Relaxed structures from a DFT study of Bi on Si's site at the perfect 60° dislocation in Si (Fd-3m)

They can include metastable forms and reference structures, such as a clean host or a free molecule. Learned potentials proposed many of the starting structures, and made any amorphous part.

The defect in the dipole's cell (BiSi575, charge -1), relaxed in r2SCAN:
576
Lattice="18.2425 -18.9558 -1.0481 21.6862 18.9558 0.6063 0 0 15.3992" pbc="T T T"
Si 23.813 -0.391 -0.187
Si 25.948 0.464 -0.195
Si 17.616 -2.763 -0.063
Si 19.837 -16.201 0.008
Si 22.113 -15.4 0.021
Si 20.045 -6.72 0.049
Si 22.256 -5.922 0.047
Si 15.468 -3.601 0.006
Si 22.091 -3.558 -0.036
Si 24.294 -2.729 -0.02
Si 15.527 -15.416 0.065
Si 15.659 -13.071 0.134
Si 22.275 -13.038 0.07
Si 24.542 -12.283 0.111
Si 17.861 -12.242 0.087
Si 17.896 -9.886 0.105
Si 24.578 -9.897 0.107
Si 20.105 -9.081 0.081
Si 13.494 -6.837 0.144
Si 26.797 -6.705 0.123
Si 15.636 -5.953 0.085
Bi 29.165 -3.267 0.083
Si 11.288 -3.181 0.142
Si 13.541 -9.155 0.174
Si 26.829 -9.115 0.167
Si 29.079 -6.012 0.198
Si 11.34 -9.885 0.341
Si 10.882 -0.933 0.329
Si 31.893 -2.54 0.383
Si 9.12 -6.142 0.481
Si 38.806 -0.43 0.511
Si 32.335 -0.234 0.452
Si 34.591 0.445 0.517
Si 6.903 -6.78 0.603
Si 9.132 -3.855 0.588
Si 35.001 2.764 0.729
Si 4.973 -2.738 0.754
Si 30.804 3.839 0.894
Si 33.032 6.763 0.878
Si 5.423 -0.404 0.967
Si 7.698 0.313 1.036
Si 1.144 0.419 0.972
Si 30.815 6.126 1
Si 8.398 2.62 1.132
Si 28.593 9.87 1.14
Si 29.064 0.902 1.152
Si 28.649 3.153 1.336
Si 10.836 3.285 1.341
Si 10.839 5.737 1.296
Si 26.439 6.82 1.335
Si 13.089 9.043 1.316
Si 26.394 9.139 1.307
Si 24.289 13.075 1.348
Si 17.673 5.908 1.433
Si 24.293 5.946 1.394
Si 13.092 6.622 1.36
Si 19.884 6.708 1.431
Si 19.83 9.071 1.401
Si 15.34 9.848 1.375
Si 22.04 9.882 1.376
Si 15.393 12.24 1.373
Si 22.083 12.241 1.395
Si 17.662 13.011 1.413
Si 24.44 15.427 1.417
Si 15.619 2.72 1.495
Si 22.306 2.753 1.54
Si 17.826 3.543 1.514
Si 24.454 3.595 1.474
Si 17.845 15.374 1.465
Si 20.115 16.188 1.475
Si 13.968 -0.461 1.673
Si 20.532 -0.411 1.725
Si 16.108 0.383 1.661
Si 22.708 0.41 1.734
Si 27.163 -0.243 1.771
Si 18.778 -15.395 1.946
Si 18.745 -3.569 1.878
Si 14.366 -2.812 1.925
Si 20.927 -2.759 1.868
Si 16.549 -16.24 1.971
Si 18.943 -13.037 2.002
Si 21.177 -12.234 1.997
Si 21.221 -9.868 2.006
Si 16.797 -9.099 2.036
Si 23.456 -9.082 2.023
Si 16.734 -6.746 2.011
Si 23.412 -6.702 1.985
Si 18.917 -5.928 1.966
Si 25.647 -5.89 2.029
Si 12.354 -3.91 2.046
Si 25.492 -3.505 1.954
Si 14.588 -12.265 2.067
Si 14.614 -9.928 2.095
Si 27.971 -9.935 2.114
Si 12.429 -6.192 2.122
Si 30.244 -6.678 2.173
Si 32.525 -5.9 2.247
Si 27.665 -2.541 2.16
Si 10.236 -9.165 2.305
Si 32.727 -3.519 2.347
Si 31.194 0.712 2.273
Si 10.223 -6.864 2.366
Si 35.037 -2.771 2.368
Si 35.535 -0.435 2.443
Si 8.111 -2.948 2.548
Si 37.792 0.382 2.458
Si 5.854 -5.957 2.551
Si 5.922 -3.629 2.647
Si 33.978 3.611 2.672
Si 10.835 -0.9 2.774
Si 31.768 2.94 2.762
Si 34.066 5.942 2.775
Si 2.187 -0.393 2.898
Si 4.469 0.414 2.937
Si 8.557 -0.666 2.957
Si 4.959 2.746 2.994
Si 29.72 6.828 2.976
Si 29.695 9.132 3.036
Si 7.3 3.466 3.06
Si 7.42 5.853 3.094
Si 27.553 6.049 3.24
Si 9.707 6.589 3.199
Si 11.969 9.862 3.236
Si 25.303 9.94 3.225
Si 12.144 2.62 3.321
Si 14.283 5.867 3.307
Si 16.516 6.684 3.346
Si 23.186 6.735 3.318
Si 16.478 9.062 3.311
Si 23.13 9.089 3.294
Si 18.714 9.854 3.327
Si 18.766 12.221 3.338
Si 25.333 12.268 3.259
Si 21.001 13.032 3.331
Si 25.55 2.821 3.423
Si 14.391 3.486 3.384
Si 21.172 3.56 3.446
Si 27.65 3.722 3.367
Si 21.004 5.918 3.362
Si 21.182 15.39 3.392
Si 23.419 16.229 3.372
Si 12.681 0.301 3.5
Si 18.99 2.747 3.461
Si 17.216 -0.426 3.629
Si 19.378 0.401 3.622
Si 23.919 -0.385 3.681
Si 26.076 0.518 3.7
Si 22.084 -3.555 3.819
Si 17.625 -2.768 3.794
Si 24.293 -2.738 3.849
Si 19.842 -16.192 3.861
Si 15.489 -15.435 3.901
Si 22.115 -15.386 3.871
Si 22.281 -13.023 3.92
Si 17.851 -12.252 3.935
Si 20.101 -9.085 3.93
Si 20.045 -6.721 3.896
Si 15.635 -5.959 3.941
Si 22.256 -5.921 3.898
Si 15.479 -3.605 3.851
Si 11.21 -3.001 3.855
Si 15.643 -13.081 3.972
Si 24.55 -12.263 3.959
Si 17.891 -9.893 3.954
Si 24.594 -9.873 3.957
Si 26.848 -9.081 4.017
Si 13.507 -6.875 4.049
Si 26.836 -6.656 3.973
Si 29.084 -5.769 4.035
Si 29.084 -3.315 4.013
Si 13.544 -9.186 4.053
Si 11.338 -9.907 4.197
Si 31.518 -2.638 4.196
Si 32.087 -0.305 4.21
Si 9.129 -6.096 4.318
Si 34.429 0.406 4.326
Si 6.913 -6.752 4.444
Si 9.123 -3.797 4.411
Si 38.823 -0.431 4.371
Si 4.999 -2.741 4.622
Si 34.947 2.73 4.562
Si 33.023 6.74 4.737
Si 1.137 0.43 4.818
Si 30.813 3.784 4.77
Si 5.524 -0.418 4.859
Si 30.807 6.083 4.862
Si 7.867 0.291 4.974
Si 8.43 2.624 4.994
Si 28.597 9.894 4.984
Si 26.426 6.86 5.13
Si 26.39 9.171 5.127
Si 10.851 3.291 5.2
Si 10.845 5.738 5.153
Si 24.292 5.956 5.241
Si 13.095 6.616 5.218
Si 13.091 9.034 5.179
Si 15.34 9.847 5.229
Si 22.04 9.883 5.227
Si 15.391 12.238 5.231
Si 22.086 12.242 5.247
Si 24.295 13.07 5.21
Si 15.607 2.72 5.342
Si 28.725 2.984 5.321
Si 24.442 3.605 5.333
Si 17.67 5.904 5.285
Si 19.882 6.705 5.284
Si 19.831 9.07 5.253
Si 17.659 13.009 5.266
Si 17.859 15.371 5.333
Si 24.457 15.424 5.282
Si 20.124 16.19 5.332
Si 22.299 2.757 5.384
Si 17.822 3.538 5.364
Si 13.835 -0.506 5.495
Si 16.002 0.373 5.496
Si 22.707 0.414 5.549
Si 20.544 -0.412 5.556
Si 18.746 -3.574 5.734
Si 20.925 -2.76 5.722
Si 27.25 -0.312 5.679
Si 16.529 -16.236 5.812
Si 18.767 -15.398 5.794
Si 21.173 -12.236 5.848
Si 23.413 -6.704 5.836
Si 18.924 -5.931 5.817
Si 12.28 -3.741 5.808
Si 25.534 -3.508 5.792
Si 14.366 -2.814 5.761
Si 18.937 -13.04 5.852
Si 14.603 -12.282 5.923
Si 21.219 -9.87 5.856
Si 16.801 -9.099 5.887
Si 23.457 -9.083 5.873
Si 16.741 -6.744 5.862
Si 12.381 -6.066 5.938
Si 25.647 -5.891 5.876
Si 27.782 -2.635 5.872
Si 14.63 -9.955 5.955
Si 27.974 -9.923 5.962
Si 30.227 -6.621 5.988
Si 10.239 -9.146 6.145
Si 32.511 -5.877 6.091
Si 32.643 -3.488 6.13
Si 10.214 -6.843 6.205
Si 34.987 -2.758 6.192
Si 35.481 -0.426 6.25
Si 31.383 0.649 6.225
Si 37.761 0.386 6.286
Si 5.872 -5.952 6.407
Si 8.175 -2.949 6.421
Si 29.102 0.883 6.402
Si 5.97 -3.621 6.511
Si 34.017 3.614 6.535
Si 31.826 2.933 6.633
Si 34.082 5.942 6.63
Si 2.169 -0.389 6.729
Si 4.431 0.427 6.747
Si 4.959 2.753 6.836
Si 29.711 6.849 6.815
Si 8.76 -0.724 6.914
Si 7.3 3.484 6.9
Si 7.422 5.868 6.938
Si 29.698 9.15 6.876
Si 9.708 6.603 7.046
Si 27.58 3.893 7.131
Si 27.505 6.176 7.057
Si 23.135 9.094 7.145
Si 11.959 9.898 7.072
Si 25.322 9.916 7.085
Si 25.352 12.253 7.115
Si 12.147 2.588 7.181
Si 14.389 3.474 7.239
Si 14.281 5.857 7.162
Si 21.012 5.917 7.213
Si 16.513 6.68 7.197
Si 23.193 6.744 7.168
Si 16.476 9.059 7.162
Si 18.712 9.852 7.178
Si 18.762 12.218 7.189
Si 20.997 13.027 7.182
Si 21.179 15.385 7.244
Si 23.408 16.232 7.216
Si 18.991 2.747 7.31
Si 25.562 2.804 7.251
Si 21.175 3.557 7.298
Si 17.212 -0.422 7.443
Si 12.745 0.274 7.425
Si 23.821 -0.398 7.513
Si 19.387 0.401 7.45
Si 25.959 0.452 7.503
Si 17.609 -2.764 7.635
Si 19.837 -16.199 7.708
Si 22.115 -15.396 7.721
Si 20.044 -6.723 7.748
Si 22.255 -5.924 7.746
Si 15.462 -3.601 7.704
Si 22.096 -3.559 7.662
Si 24.305 -2.737 7.679
Si 15.502 -15.436 7.765
Si 15.649 -13.086 7.833
Si 22.281 -13.03 7.77
Si 17.853 -12.25 7.787
Si 24.55 -12.268 7.811
Si 17.892 -9.892 7.805
Si 24.595 -9.875 7.807
Si 20.102 -9.085 7.78
Si 13.494 -6.837 7.844
Si 26.841 -6.652 7.821
Si 15.635 -5.953 7.785
Si 29.097 -3.308 7.833
Si 11.289 -3.181 7.842
Si 13.54 -9.155 7.873
Si 26.849 -9.077 7.866
Si 29.09 -5.763 7.887
Si 11.34 -9.885 8.041
Si 10.883 -0.933 8.029
Si 31.541 -2.634 8.054
Si 32.246 -0.329 8.146
Si 9.12 -6.141 8.181
Si 38.802 -0.429 8.211
Si 34.521 0.393 8.216
Si 6.904 -6.779 8.303
Si 9.133 -3.855 8.287
Si 34.97 2.727 8.427
Si 4.979 -2.738 8.454
Si 30.804 3.839 8.593
Si 33.032 6.764 8.578
Si 5.427 -0.404 8.667
Si 7.701 0.314 8.735
Si 1.144 0.418 8.672
Si 30.815 6.126 8.699
Si 29.054 0.916 8.849
Si 8.4 2.621 8.832
Si 28.594 9.87 8.84
Si 28.647 3.164 9.035
Si 10.838 3.287 9.041
Si 10.841 5.74 8.995
Si 26.439 6.821 9.035
Si 13.085 9.054 9.015
Si 26.394 9.14 9.007
Si 24.291 13.074 9.048
Si 17.674 5.908 9.133
Si 24.291 5.95 9.09
Si 13.091 6.628 9.06
Si 19.885 6.708 9.131
Si 19.832 9.07 9.101
Si 15.338 9.856 9.075
Si 22.041 9.883 9.077
Si 15.384 12.249 9.074
Si 22.085 12.241 9.095
Si 17.655 13.016 9.113
Si 24.448 15.426 9.117
Si 15.62 2.717 9.194
Si 22.307 2.752 9.237
Si 17.826 3.543 9.214
Si 24.452 3.601 9.162
Si 17.827 15.382 9.165
Si 20.107 16.189 9.176
Si 13.968 -0.462 9.373
Si 20.53 -0.411 9.421
Si 27.184 -0.283 9.446
Si 16.108 0.382 9.361
Si 22.706 0.409 9.426
Si 18.774 -15.395 9.645
Si 18.738 -3.571 9.572
Si 25.534 -3.498 9.633
Si 14.365 -2.812 9.626
Si 20.917 -2.76 9.555
Si 16.543 -16.241 9.669
Si 18.941 -13.037 9.701
Si 21.176 -12.233 9.696
Si 21.222 -9.868 9.705
Si 16.795 -9.101 9.735
Si 23.458 -9.078 9.721
Si 16.732 -6.748 9.71
Si 23.416 -6.699 9.682
Si 18.915 -5.93 9.665
Si 25.649 -5.883 9.718
Si 12.353 -3.91 9.747
Si 27.775 -2.604 9.673
Si 14.585 -12.268 9.766
Si 14.612 -9.931 9.794
Si 27.973 -9.926 9.809
Si 30.226 -6.628 9.836
Si 12.429 -6.192 9.822
Si 32.512 -5.887 9.948
Si 10.235 -9.164 10.004
Si 32.64 -3.503 9.988
Si 31.181 0.708 9.965
Si 10.223 -6.864 10.066
Si 34.985 -2.765 10.05
Si 35.519 -0.439 10.136
Si 8.114 -2.948 10.248
Si 37.78 0.382 10.155
Si 5.855 -5.957 10.252
Si 5.925 -3.629 10.348
Si 33.973 3.605 10.369
Si 10.837 -0.9 10.475
Si 31.765 2.933 10.458
Si 34.064 5.937 10.473
Si 2.189 -0.394 10.596
Si 4.471 0.413 10.635
Si 8.559 -0.666 10.657
Si 4.96 2.747 10.693
Si 29.72 6.828 10.674
Si 29.695 9.132 10.735
Si 7.301 3.468 10.758
Si 7.422 5.857 10.792
Si 27.553 6.05 10.941
Si 9.708 6.595 10.896
Si 11.959 9.895 10.921
Si 25.304 9.94 10.926
Si 12.145 2.62 11.021
Si 14.285 5.865 11.002
Si 16.516 6.686 11.044
Si 23.187 6.734 11.017
Si 16.478 9.065 11.009
Si 23.131 9.088 10.994
Si 18.714 9.855 11.025
Si 18.764 12.222 11.035
Si 25.334 12.267 10.959
Si 21.001 13.031 11.03
Si 25.548 2.828 11.102
Si 14.393 3.484 11.082
Si 21.172 3.56 11.144
Si 27.651 3.724 11.068
Si 21.005 5.918 11.061
Si 21.187 15.389 11.085
Si 23.423 16.226 11.068
Si 12.682 0.301 11.2
Si 18.99 2.747 11.159
Si 17.216 -0.427 11.328
Si 19.378 0.4 11.319
Si 23.913 -0.382 11.373
Si 26.068 0.527 11.351
Si 22.073 -3.556 11.498
Si 17.625 -2.769 11.492
Si 24.277 -2.737 11.504
Si 19.842 -16.192 11.557
Si 15.487 -15.436 11.601
Si 22.115 -15.386 11.569
Si 22.281 -13.024 11.618
Si 17.85 -12.253 11.634
Si 20.1 -9.086 11.627
Si 20.043 -6.722 11.594
Si 15.635 -5.96 11.64
Si 22.254 -5.922 11.592
Si 15.479 -3.605 11.55
Si 29.077 -3.314 11.633
Si 11.211 -3.001 11.556
Si 15.642 -13.082 11.671
Si 24.55 -12.263 11.657
Si 17.89 -9.893 11.653
Si 24.593 -9.873 11.655
Si 26.847 -9.081 11.714
Si 13.507 -6.876 11.748
Si 26.834 -6.656 11.663
Si 29.081 -5.768 11.73
Si 13.544 -9.187 11.752
Si 11.337 -9.909 11.896
Si 31.51 -2.636 11.896
Si 32.081 -0.304 11.905
Si 9.129 -6.096 12.019
Si 34.426 0.404 12.025
Si 6.914 -6.752 12.145
Si 9.124 -3.796 12.113
Si 38.823 -0.431 12.062
Si 4.999 -2.741 12.321
Si 34.945 2.728 12.26
Si 33.021 6.737 12.435
Si 1.137 0.43 12.514
Si 30.81 3.78 12.467
Si 5.524 -0.417 12.558
Si 30.805 6.08 12.561
Si 7.868 0.291 12.673
Si 8.43 2.625 12.692
Si 28.597 9.894 12.684
Si 10.845 5.739 12.848
Si 26.427 6.859 12.832
Si 26.391 9.171 12.828
Si 10.851 3.291 12.899
Si 24.294 5.953 12.938
Si 13.095 6.617 12.906
Si 13.09 9.035 12.856
Si 15.338 9.85 12.926
Si 22.041 9.881 12.927
Si 15.387 12.242 12.924
Si 22.086 12.241 12.946
Si 24.295 13.069 12.909
Si 15.608 2.72 13.041
Si 28.724 2.976 13.023
Si 24.444 3.6 13.025
Si 17.671 5.904 12.983
Si 19.883 6.705 12.983
Si 19.831 9.069 12.951
Si 17.656 13.01 12.962
Si 17.853 15.373 13.001
Si 24.457 15.424 12.981
Si 20.121 16.191 13.017
Si 22.299 2.759 13.082
Si 17.823 3.537 13.064
Si 13.836 -0.506 13.196
Si 16.003 0.372 13.196
Si 22.705 0.416 13.244
Si 27.616 -2.559 13.332
Si 20.544 -0.412 13.254
Si 27.212 -0.246 13.339
Si 18.75 -3.573 13.431
Si 20.93 -2.759 13.414
Si 16.536 -16.234 13.509
Si 18.771 -15.397 13.492
Si 21.174 -12.237 13.546
Si 23.406 -6.709 13.533
Si 18.925 -5.93 13.516
Si 12.282 -3.742 13.509
Si 25.454 -3.519 13.457
Si 14.369 -2.815 13.462
Si 18.938 -13.039 13.55
Si 14.605 -12.28 13.622
Si 21.217 -9.871 13.554
Si 16.802 -9.098 13.586
Si 23.453 -9.088 13.571
Si 16.742 -6.744 13.561
Si 12.381 -6.067 13.638
Si 25.64 -5.901 13.565
Si 14.631 -9.954 13.654
Si 27.971 -9.93 13.657
Si 30.242 -6.666 13.658
Si 10.239 -9.147 13.845
Si 32.518 -5.883 13.796
Si 32.708 -3.494 13.788
Si 10.214 -6.844 13.905
Si 35.029 -2.759 13.88
Si 35.498 -0.422 13.942
Si 31.389 0.651 13.92
Si 37.772 0.387 13.982
Si 5.872 -5.952 14.107
Si 8.173 -2.948 14.122
Si 29.105 0.867 14.107
Si 5.967 -3.621 14.212
Si 34.019 3.617 14.233
Si 31.826 2.938 14.332
Si 34.082 5.945 14.328
Si 2.166 -0.389 14.426
Si 4.428 0.426 14.445
Si 4.958 2.752 14.535
Si 29.711 6.848 14.514
Si 8.759 -0.724 14.614
Si 7.299 3.481 14.599
Si 7.419 5.865 14.637
Si 29.699 9.149 14.576
Si 9.706 6.597 14.744
Si 27.581 3.888 14.833
Si 27.506 6.172 14.758
Si 23.136 9.09 14.845
Si 11.968 9.869 14.76
Si 25.321 9.916 14.786
Si 25.351 12.254 14.815
Si 12.147 2.588 14.879
Si 14.389 3.475 14.936
Si 14.28 5.859 14.857
Si 21.012 5.917 14.913
Si 16.512 6.679 14.895
Si 23.195 6.738 14.868
Si 16.476 9.057 14.858
Si 18.711 9.852 14.875
Si 18.762 12.218 14.884
Si 20.996 13.028 14.879
Si 21.173 15.386 14.935
Si 23.403 16.233 14.912
Si 18.993 2.747 15.01
Si 25.556 2.811 14.952
Si 21.176 3.557 14.998
Si 17.215 -0.421 15.144
Si 12.745 0.274 15.125
Si 19.391 0.4 15.151
